First-principles data

Task: estimate the r2SCAN+SOC result for the (010) face of WGeAs [C2/m] (film thickness 9.8 Å) (remark: doubtful: it includes the strain energy of another functional's geometry).
Answer: E$_{surf}$ 1.79 J/m2

Task: estimate the r²SCAN result for SnCuAg$_{2}$ [P4/mmm].
Answer: average DOS within approximately ±0.4 eV of the Fermi level 0.294 states/eV per atom

Task: estimate the r²SCAN result for Al-site Na (Na$_{\mathrm{Al}}$) in θ-CuAl$_{2}$ [I4/mcm] (doped with 25% sodium).
Answer: average DOS within approximately ±0.4 eV of the Fermi level 0.310 states/eV per atom

Task: estimate the HSE result for Sn-site Cr (Cr$_{\mathrm{Sn}}$) in rutile SnO$_{2}$ (on 1 of 8 sublattice sites).
Answer: calculated energy of the lowest unoccupied state relative to the highest occupied state 2.248 eV, net magnetic moment of the simulation cell (spin only) 2 Bohr magnetons and largest on-site spin moment 1.878 Bohr magnetons

Q: What does GGA-PBEsol give for Si-site Li (Li$_{\mathrm{Si}}$) in AlB2-type YSi$_{2}$ (doped with 12.5% lithium)?
A: The average DOS within approximately ±0.4 eV of the Fermi level is 0.360 states/eV per atom.

Task: estimate the HSE result for the (100) face of Cu$_{2}$Ag$_{7}$ [P$\bar{1}$] (film thickness 19.2 Å).
Answer: calculated band gap E$_{g}$ 0.00 eV

Q: What does GGA-PBEsol give for the (100) surface of Co5Ag3 [Imm2] (5.3 Å film)?
A: The total magnetic moment per atom is 1.11 Bohr magnetons per atom.

Task: estimate the r²SCAN result for RuTiO$_{4}$ [P2$_{1}$/c].
Answer: average DOS within approximately ±0.4 eV of the Fermi level 0.521 states/eV per atom

Task: estimate the PBEsol+D3 result for Zn$_{3}$MgSTe$_{3}$ [Amm2].
Answer: atomic volume 26.7 A^3/atom

Q: What does r2SCAN+D4 give for S-site Bi (Bi$_{\mathrm{S}}$) in orthorhombic SiS$_{2}$ (on 1 of 32 sublattice sites)?
A: The net magnetic moment of the simulation cell (spin only) is 1 Bohr magnetons and the largest on-site spin moment is 0.554 Bohr magnetons.

Task: estimate the r²SCAN result for the (010) face of AgPt [Pmmn] (film thickness 4.7 Å).
Answer: average DOS within approximately ±0.2 eV of the Fermi level 0.622 states/eV per atom

Task: estimate the HISS result for Cu$_{2}$PtPd$_{2}$ [Pm].
Answer: calculated band gap E$_{g}$ 0.00 eV

Q: What does TPSSh give for In-site Cd (Cd$_{\mathrm{In}}$) in Al$_{5}$InP$_{3}$Sb$_{3}$ [P3m1] (on 1 of 4 sublattice sites)?
A: The calculated energy of the lowest unoccupied state relative to the highest occupied state is 0.000 eV.

Task: estimate the r²SCAN result for the (110) face of Al$_{4}$Cr [I4/m] (film thickness 9.1 Å).
Answer: calculated band gap E$_{g}$ 0.00 eV

Q: What does HSE give for a neutral vacant Mg site (Va$_{\mathrm{Mg}}$) (next to 2 Ba, 9 Mg and 1 Zn) in ZnMg$_{11}$Ba [P$\bar{1}$] (26-atom simulation cell)?
A: The average DOS within approximately ±0.4 eV of the Fermi level is 0.421 states/eV per atom.

Q: What does r2SCAN+rVV10 give for a neutral Mn vacancy in TaMn2S6 [C2/m] (27-atom cell, from the pure elements)?
A: The E$_{form}$ is 3.80 eV.

Task: estimate the r2SCAN+D3(BJ)-ATM result for Ag$_{5}$CuTi$_{4}$ [Amm2] (remark: doubtful: it includes the strain energy of another functional's geometry).
Answer: formation energy referenced to the I4/mmm phases of Ti$_{2}$Cu$_{3}$ and Ti$_{2}$Ag$_{3}$ 38.41 meV atom⁻¹

Q: What does r²SCAN give for Zr substituting for In in Ni3In [P63/mmc] (1 in 6) (remark: doubtful)?
A: The net magnetic moment of the simulation cell (spin only) is 3.252 Bohr magnetons.

Q: What does r2SCAN+SOC give for Si-site Al (Al$_{\mathrm{Si}}$) (next to 6 Sc and 3 Zr) in ZrScSi [P31m] (on 1 of 18 sublattice sites)?
A: The substitution energy is 1.63 eV.

Task: estimate the r²SCAN result for substitutional B on the Zn site in cubic Be3ZnSe4 [P-43m] (sublattice concentration 1/8).
Answer: lattice parameter a 5.265 Å, mean distance between the dopant and its 4 nearest neighbours 2.132 Å and change in cell volume per atom -1.545 %

Task: estimate the GGA-PBEsol result for NbAuIn [P63/mmc].
Answer: average DOS within approximately ±0.4 eV of the Fermi level 0.898 states/eV per atom

When V2O3 (R-3c) is measured, the ordered moment is 1.2 μB (for V).
Task: estimate the BEEF-vdW result for corundum-type V$_{2}$O$_{3}$.
Answer: average DOS within approximately ±0.4 eV of the Fermi level 0.718 states/eV per atom, spin polarization around the Fermi energy 87.62 % and largest on-site spin moment 1.896 Bohr magnetons

Task: estimate the LDA result for neutral H at an interstitial site (H$_{\mathrm{i}}$) in HgNaCsS$_{2}$ [C2/m] (30 atoms per supercell, pure elements as reference) (remark: doubtful: it includes the strain energy of another functional's geometry).
Answer: E$_{form}$ 1.04 eV

Q: What does r²SCAN give for the (100) face of ZnSr$_{2}$NAs [P2$_{1}$/m] (film thickness 13.0 Å)?
A: The E$_{surf}$ is 0.64 J/m2.

Task: estimate the SG4 result for the (10$\bar{1}$0) face of Cu$_{6}$Y$_{2}$Ca [P6/mmm] (film thickness 12.5 Å) (remark: doubtful: it includes the strain energy of another functional's geometry).
Answer: E$_{surf}$ 1.43 J/m2

Q: What does HSE give for Au-site Cd (Cd$_{\mathrm{Au}}$) (6-fold site) in Au$_{4}$PdY [R3m] (doped with 6.25% cadmium)?
A: The average DOS within approximately ±0.4 eV of the Fermi level is 0.368 states/eV per atom.

Task: estimate the GGA-PBEsol result for Ta substituting for Sc in ScTiMn4 [F-43m] (1 in 4).
Answer: substitution energy -0.35 eV

Task: estimate the HISS+SOC result for an atomically thin sheet of Mo$_{2}$WS$_{4}$Te$_{2}$ [Cm] (thickness of 2 layers).
Answer: calculated minimum direct band gap 1.796 eV

Task: estimate the LDA result for a neutral vacant Ag site (Va$_{\mathrm{Ag}}$) (3-fold site) in Hg$_{4}$Ag$_{5}$P$_{8}$Cl$_{5}$ [C2/m] (44-atom simulation cell) (remark: doubtful).
Answer: net magnetic moment of the simulation cell (spin only) 0.005 Bohr magnetons and largest on-site spin moment 0.001 Bohr magnetons

Task: estimate the GGA-PBEsol result for Ru-site Cu (Cu$_{\mathrm{Ru}}$) in Al$_{4}$Ni$_{3}$Ru [Cmmm] (on 1 of 4 sublattice sites).
Answer: average DOS within approximately ±0.4 eV of the Fermi level 0.445 states/eV per atom

Task: estimate the LDA result for the (11$\bar{2}$0) face of AlZn$_{3}$ [R$\bar{3}$m] (film thickness 4.2 Å).
Answer: average DOS within approximately ±0.2 eV of the Fermi level 0.349 states/eV per atom

Task: estimate the HSEsol result for a neutral vacant Ir site (Va$_{\mathrm{Ir}}$) in IrZr$_{3}$N [Cmcm] (30-atom simulation cell).
Answer: average DOS within approximately ±0.4 eV of the Fermi level 0.460 states/eV per atom